First-principles data

r2SCAN predicts that a (100) slab of ordered Hg$_{0.2}$Zn$_{0.8}$Te (Imm2, #44) (4.3 Å thick film) has an ionization energy of 5.5 eV.